Task: estimate the r2SCAN on HSE06 geometries result for P on the Si site paired with vanadium on the Si site in 4H-SiC [No. 186] (4H polytype, charge 0, spin 1, on the quasi-cubic site of Si and the quasi-cubic site of Si, about C1 symmetry, nucleus: Si with 4 C at 1.84 to 1.90 Å, 3.09 Å from the atom with the most spin) (remark: the isotropic part lacks core polarization).
Answer: isotropic HFCC of ²⁹Si -21.8 MHz and ²⁹Si dipolar hyperfine coupling T (A∥ = a$_{iso}$ + 2T) -0.88 MHz